DFT results

* C2H6Hg2O6S2 (C2/c, no. 15), at 6 GPa: r2SCAN+D3(BJ) hole mass (harmonic mean over directions) 1.647 m_e
* ZrSnPtS6 (P3m1, no. 156): rev-vdW-DF2 hole mass (harmonic mean over directions) 1.322 m_e
* In2Ga2SSe3 (Pm), -1.2% biaxial strain in the (001) plane: EV93 hole mass (harmonic mean over directions) 0.446 m_e
* hexagonal LiO (P63/mmc), -1.5% uniaxial strain along [1-100]: GLLB-SC (remark: doubtful) hole mass (harmonic mean over directions) 2.480 m_e